Computed values

compound; symmetry; case; functional; remark; formation energy [eV per atom]
Ba2SrRuO6; R-3, #148; -; TM; doubtful: it includes the strain energy of another functional's geometry; -2.23
NaBaHgSb; F-43m, #216; -; DFT (PBEsol); -; -0.68
Sr2ZrHfO6; P21/c, #14; -; DFT-LDA; doubtful: it includes the strain energy of another functional's geometry; -3.93
Li3PdGa2Al3; P-62m, #189; -; r2SCAN meta-GGA; -; -0.41
titanium oxybromide; Pmmn, #59; -; rVV10; -; -2.35
TiZrSnS6; R-3, #148; R-3 order with 100% unlike pairs; rev-vdW-DF2; -; -1.16
ZrMoSn2S8; C2/m, #12; -; r2SCAN meta-GGA; -; -0.77
RhCoNi2Pt2; Cm, #8; -; MACE-MPA-0 (machine-learned potential); -; 0.00
Ta2Hf5; C2/m, #12; -; DFT (PBEsol); -; 0.11
HfTiSe3Te; Cm, #8; -; HSE06 hybrid DFT; doubtful: it includes the strain energy of another functional's geometry; -1.28
LaLuAg2O6; R32, #155; -; DFT (PBEsol); -; -1.72
MnInGe; I4mm, #107; -; r2SCAN meta-GGA; -; 0.15
GaAl2C; R-3m, #166; -; RPA@r2SCAN; -; -0.09
Co2In2Cu; R3m, #160; -; DFT (PBEsol); -; 0.39
GaAl3P2Sb2; Amm2, #38; -; PET-OMAD-S (machine-learned potential); -; -0.26
PtSnMoTe6; P3m1, #156; -; rev-vdW-DF2; -; -0.11